{"compound": "NaBi", "space_group": "P4/mmm", "system": "(110) surface, 12.0 Å film", "method": "GGA-PBEsol", "N(E) within ~0.2 eV of E_F [states/eV per atom]": 0.545}
{"compound": "β-MoNi₄", "method": "WC", "N(E) within ~0.2 eV of E_F [states/eV per atom]": 1.070}
{"compound": "GaAlNAs", "space_group": "P3m1", "method": "AM05", "N(E) within ~0.2 eV of E_F [states/eV per atom]": 0.143}
{"compound": "Hf2Zr3N5", "space_group": "Immm", "system": "(010) surface, 9.1 Å film", "method": "GGA-PBE", "N(E) within ~0.2 eV of E_F [states/eV per atom]": 0.381}
{"compound": "TaNbRu₂", "space_group": "P4/mmm", "system": "(1 1 0) facet, 8.7 Å thick film", "method": "GGA-PBEsol", "N(E) within ~0.2 eV of E_F [states/eV per atom]": 0.952}
{"compound": "titanium monosilicide", "space_group": "Cmmm", "system": "(0 1 0) facet, 6.2 Å thick film", "method": "GGA-PBEsol", "N(E) within ~0.2 eV of E_F [states/eV per atom]": 0.740}
{"compound": "Ag", "space_group": "Fm-3m", "system": "(111) surface, 9.4 Å film", "method": "GGA-PBE", "N(E) within ~0.2 eV of E_F [states/eV per atom]": 0.305}
{"compound": "Li2CuO2", "space_group": "Immm", "system": "(010) surface, 5.5 Å film", "method": "GGA-PBE", "N(E) within ~0.2 eV of E_F [states/eV per atom]": 0.685}
{"compound": "TaWN₂", "space_group": "P6̄m2", "method": "GGA-PBE", "N(E) within ~0.2 eV of E_F [states/eV per atom]": 0.419, "average electron speed at the Fermi level [10⁵ m/s]": 5.576}
{"compound": "iron platinum", "space_group": "R3̄m", "system": "(112̄0) facet, 6.7 Å thick film", "method": "GGA-PBEsol", "N(E) within ~0.2 eV of E_F [states/eV per atom]": 1.018, "DOS spin polarization near E_F [%]": -46.09, "highest spin moment of any atom [Bohr magnetons]": 3.052}
{"compound": "NbMo₂", "space_group": "P3̄m1", "system": "(101̄0) facet, 15.5 Å thick film", "method": "r²SCAN", "N(E) within ~0.2 eV of E_F [states/eV per atom]": 0.672}
{"compound": "calcium subnitride", "system": "film with its surfaces parallel to the (112̄0) planes, ~9 Å thick, outermost Ca replaced by Sr", "method": "GGA-PBEsol", "N(E) within ~0.2 eV of E_F [states/eV per atom]": 0.378}
{"compound": "TiMo₂", "space_group": "P2₁/m", "system": "(0 1 0) facet, 6.6 Å thick film", "method": "GGA-PBEsol", "N(E) within ~0.2 eV of E_F [states/eV per atom]": 1.089}
{"compound": "6R-CaSi2", "space_group": "R-3m", "method": "PBE+D3", "N(E) within ~0.2 eV of E_F [states/eV per atom]": 0.153}
{"compound": "NbWMo2S8", "space_group": "Cm", "system": "sheet, 1 layer", "method": "PBE+D3(BJ)", "N(E) within ~0.2 eV of E_F [states/eV per atom]": 0.322}
{"compound": "CeSn₃", "space_group": "Pm3̄m", "system": "(1 1 1) facet, 10.9 Å thick film", "method": "GGA-PBE", "N(E) within ~0.2 eV of E_F [states/eV per atom]": 1.782}
{"compound": "CdSe", "space_group": "Fm-3m", "system": "(110) surface, 16.0 Å film", "method": "GGA-PBEsol", "remark": "doubtful", "N(E) within ~0.2 eV of E_F [states/eV per atom]": 0.160}
{"compound": "TaC", "system": "(001) film, about 11 Å thick, with Hf for the outermost Ta", "method": "optB88-vdW", "N(E) within ~0.2 eV of E_F [states/eV per atom]": 0.314}
{"compound": "LaIn3", "space_group": "Pm-3m", "system": "(111) surface, 13.9 Å film", "method": "vdW-DF-C09", "N(E) within ~0.2 eV of E_F [states/eV per atom]": 0.541}
{"compound": "yuanjiangite (AuSn)", "system": "(101̄0) facet, 11.3 Å thick film", "method": "GGA-PBE", "N(E) within ~0.2 eV of E_F [states/eV per atom]": 0.492}
{"compound": "face-centered cubic titanium", "system": "(0 0 1) facet, 10.1 Å thick film", "method": "GGA-PBE", "N(E) within ~0.2 eV of E_F [states/eV per atom]": 1.921}
{"compound": "L11 PtCu", "system": "(101̄0) facet, 6.3 Å thick film", "method": "AM05", "N(E) within ~0.2 eV of E_F [states/eV per atom]": 0.848}
{"compound": "Ni₂CuAl₃", "space_group": "Cmmm", "system": "(0 1 0) facet, 12.3 Å thick film", "method": "GGA-PBE", "N(E) within ~0.2 eV of E_F [states/eV per atom]": 0.365}
{"compound": "CuSb₂GaSe₅", "space_group": "P3m1", "system": "ultrathin sheet, 1-layer", "method": "PBE+D3(BJ)", "N(E) within ~0.2 eV of E_F [states/eV per atom]": 0.201}